Computed values

Q: What does r2SCAN+rVV10 give for KAcRh4As4 (space group Cmmm)?
A: The magnetic moment is 0.0 μB/atom.